Computed values

Calculations on KScTi2O6 (Amm2) with PBEsol yield a ΔEf of -2.99 eV per atom.
With PBE, we obtain for rhombohedral SnSi₄C₃Ge₂ (R3m, no. 160) (remark: doubtful: it includes the strain energy of another functional's geometry) a ΔEf of 0.38 eV per atom.
Calculations on monoclinic Nb₂TaP₃ (Cm, no. 8) with PBE yield a ΔEf of -1.01 eV per atom.
Calculations on orthorhombic GeSi₂C₂Sn (Imm2, no. 44) with PET-MAD-S 1.6 (machine-learned potential) yield a ΔEf of 0.23 eV per atom.